Calculated properties

r²SCAN gives the strontium calcium tungsten nitride SrCa2WN4 (Pbca) a heat of formation of -1.3 eV per atom. r²SCAN gives the lanthanum cobalt gallium sulfide La3CoGaS7 (P6_3) a heat of formation of -1.8 eV per atom. Experiment gives UO2(OH)2 (Cmce) a formation enthalpy of -365.2 kcal/mol (α, 298 K). r²SCAN+rVV10 gives alpha-uranyl hydroxide a heat of formation of -2.3 eV per atom. r²SCAN+rVV10 predicts that Ca2CuO2Br2 (I4/mmm) has a heat of formation of -2.2 eV per atom. r²SCAN gives the calcium niobium fluoride CaNbF6 (C2/m) a heat of formation of -3.6 eV per atom. r²SCAN+rVV10 gives ScSbS3 (P21/m) a heat of formation of -1.2 eV per atom. As measured, SnO2 (tetragonal, P42/mnm) has a formation enthalpy of -580.7 kJ/mol (298 K). r²SCAN gives alpha-PbO2-type tin dioxide a heat of formation of -1.9 eV per atom. In the lab, In2O3 (Ia-3) shows a formation enthalpy of -1.93 eV/atom (298 K). r²SCAN gives In2O3 (Pnma) a heat of formation of -1.6 eV per atom. As measured, FeAs (Pnma) has a formation enthalpy of -43.51 kJ/mol (westerveldite, 298.15 K). r²SCAN predicts that MnP-type iron arsenide has a heat of formation of -0.1 eV per atom. r²SCAN predicts that the yttrium copper sulfide YCu3S3 (R-3) has a heat of formation of -1.0 eV per atom. r²SCAN gives the cesium sodium thallium fluoride Cs2NaTlF6 (Fm-3m) a heat of formation of -2.7 eV per atom. r²SCAN+U+rVV10 gives the potassium manganese chloride K2Mn3Cl8 (C2/m) a heat of formation of -1.8 eV per atom.